Computed values

formula	case	method	remark	result
β-Si3N4(0001) with 6.0 NH2 and 6.0 NH per nm²	reaction N-SiH2(NEt2)* + N → N-SiH(NEt2)* + NH (hydrogen abstraction by a radical; following N-H* + SiH2(NEt2)2 → N-SiH2(NEt2)* + HNEt2; the grafted Si is bonded to one NH of the surface), 1.50 nm² cell	r2SCAN+rVV10	-	highest occupied level of the slab relative to the vacuum level after the reaction and removal of any gaseous product -3.78 eV; energy of the slab's lowest unoccupied state relative to the vacuum level after reaction and removal of any gas-phase product -1.72 eV; outward dipole moment change Δμ per cell after the reaction step, relative to the surface before it, excluding any gas-phase product 0.00 e Å
Ta at the coincidence interface of Mo(110) with Ru(0001)	one solute atom per 1.05 nm², matched at 15:16 surface cells, rotated by 24.7°, Ru strained by 3% and 0.9%	RPBE	the same calculation in r2SCAN missed its lab check; an idealized interface, with no sites tried inside the Ru	ΔW<sub>sep</sub> per solute atom (Rice-Wang), solute on the Ru fracture surface, negative for embrittlement 0.99 eV
gaseous GaH2(OiPr)	name: dihydrido(isopropoxo)gallium	ωB97X-D3(BJ)	-	distance between the central Ga atom and a coordinating H atom 1.564 Å; internuclear separation R(Ga–O) 1.781 Å; H–Ga–H angle 129 deg; minimum H-Ga-O angle 115 deg; largest ∠H–Ga–O 116 deg
the reaction HCO* → CH* + O* on Co/Si-terminated CoSi(100) precovered with 13.7 Si per nm²	1.17 nm² cell	rev-vdW-DF2	not checked against measurements; the surface itself rearranges	energy of reaction with all species adsorbed separately -1.10 eV
α-cristobalite SiO2(101) with 2.4 OSiMe3 and 2.4 OH per nm²	C atom (in C3H6O2; bonded to 2 H and 2 C) of reacted EtCOOH (turned into C4H9O2 (with CH3 from the slab, on Si)), coverage 0.61 per nm²	r2SCAN ΔSCF on r2SCAN+rVV10 geometries	not checked against measurements; one of several forms of this termination; other products may be lower	core-level C 1s binding-energy shift (relative to C bonded to 2 H and 2 C in gaseous EtCOOH) -2.00 eV; initial-state part of the C 1s shift (relative to C bonded to 2 H and 2 C in gaseous EtCOOH) -1.02 eV; final-state (screening) part of the C 1s shift (relative to C bonded to 2 H and 2 C in gaseous EtCOOH) -0.98 eV
InGaZnO<sub>4</sub> (amorphous, low density, 5.53 g/cm³)	O atom (bonded to 2 In, 1 Ga and 1 Zn; 3.92 Å from the defect) at an O vacancy (charge 0; the missing O was bonded to 2 In and 1 Ga; nearest metals Ga at 1.8 Å, In at 1.8 Å, In at 2.7 Å, Ga at 2.9 Å and Zn at 3.3 Å)	LAK on r2SCAN geometries	such values missed their lab check; a learned potential made the glass	¹⁷O C_Q 2.09 MHz
monoclinic gallium oxide	Mg-for-Ga substitution, charge 0, spin 1/2, on the Ga site with 6 O at a mean 2.00 Å, about C1 symmetry, nucleus: Ga with 6 O at 1.93 to 2.09 Å, 2.09 Å from the atom with the most spin	hybrid DFT (HSE06)	-	⁶⁹Ga quadrupole coupling constant 19.8 MHz; electric field gradient asymmetry parameter 0.15; net spin within the atom's Voronoi cell -0.006 electrons; s contribution to the site's PAW-sphere spin magnetisation -0.003 electrons; p contribution to the site's PAW-sphere spin magnetisation -0.005 electrons
amorphous oxide of In and Ga in the atomic ratio 3:1	In atom (with a share of the trapped electrons; neighbours O at 2.07, 2.15, 2.16 and 2.19 Å; nearest metal In at 2.87 Å; 2.19 Å from the defect) at an O vacancy (charge 0; the missing O was bonded to 4 In; nearest metals In at 1.8 Å, In at 2.2 Å, In at 2.3 Å, In at 2.4 Å and Ga at 3.6 Å)	DFT (r2SCAN)	a learned potential made the glass	increase in s-electron count within the atomic sphere relative to the same atom without the defect 0.08
Cl-terminated Si<sub>0.5</sub>Ge<sub>0.5</sub>(100)-(2×1) with one Cl per dimer atom	etch step (*Ge)SiCl3 + *Ge-Cl → *Ge-*Ge + SiCl4(g), where the two that stay were already bonded before the step (SiCl4 leaving, with a neighbour's Cl; once the site has reacted with 2 HCl), at the Si that starts bonded to Cl at 2.03, Cl at 2.03, Cl at 2.04 and Ge at 2.43 Å, whose 2.43 Å bond breaks, 1.22 nm² cell	RPBE//r2SCAN+rVV10	not checked against measurements; includes the strain of a crowded layer; one random arrangement of the alloy	reaction energy (to the separated products, at the best site found) -1.48 eV
cleavage of hydrogen from surface-bound CHNH<sub>2</sub>, with CHNH and H both staying adsorbed, on RuAl(100) terminated by aluminum	-	rev-vdW-DF2	not checked against measurements	energy of reaction with all species adsorbed separately -0.53 eV
elementary step cyclo[C(CCH<sub>3</sub>)CCHCHCH]_ads → cyclo[C(CCH<sub>2</sub>)CCHCHCH]_ads + H_ads at the Si-terminated NiSi<sub>2</sub>(111) surface	-	RPBE//rev-vdW-DF2	not checked against measurements	energy of reaction with all species adsorbed separately 0.55 eV
bare Rh(111)	C atom (bonded to 3 H and Al, and to Rh of the surface) of intact adsorbed AlMe2(OiPr), coverage 1.01 per nm²	PBEsol ΔSCF on r2SCAN+rVV10 geometries	its lab check passed, but had no case like this; partly dissociated, with a bond stretched by over 18%; at best metastable, as a reacted form is lower	C 1s core-electron binding energy (CEBE) from E<sub>F</sub> on a scale anchored to one measured line 283.67 eV
reaction TaBr5* + AlCl2* → TaBr4* + AlBrCl2* on the Al-terminated Al3Ta(110) surface	-	RPBE//rev-vdW-DF2	further bonds break past the saddle	activation barrier from reactants adsorbed at infinite separation 0.21 eV
Si<sub>2</sub>H<sub>6</sub>(ads) → 2 SiH<sub>3</sub>(ads) on Mo<sub>3</sub>Si(110) with Si termination	-	harmonic transition-state theory on r2SCAN+rVV10//rev-vdW-DF2	the same calculation in rev-vdW-DF2 missed its lab check on barriers; an adsorbate has partly split; an earlier saddle may be higher	log10 of the rate constant of the forward reaction in s⁻¹ at 200 °C 11.2; log10 of the rate constant of the forward reaction in s⁻¹ at 300 °C 11.5; log10 of the rate constant of the forward reaction in s⁻¹ at 400 °C 11.6
a free-standing (111) film of 5 cation layers cut from polar orthorhombic (Pca21) HfO2	polar axis c, with 1 HCl taken up on each face per 45 Å² cell	r2SCAN+rVV10	the same calculation in HSE06 missed its lab check; sensitive to the arrangement of H; the k-mesh can miss a band edge	bulk-referenced ionization potential of the positively polarized surface 6.87 eV; ionization energy from the bulk VBM at the negative polar surface 9.22 eV
the reaction SiF* + H* → HF* + Si* on Ir(111)	-	RPBE//rev-vdW-DF2	-	activation barrier from reactants adsorbed at infinite separation 2.31 eV